Simulation summary

- orthorhombic LaCr3O6 (Pnma), temperature: 600: r2SCAN+U Γ_4ph/Γ_total of heat-carrying phonons at 600 K (r2SCAN+U, BTE) 4.2 %, MFP above which phonons contribute half of κL at 600 K from the Boltzmann transport equation with r²SCAN+U 27.6 nm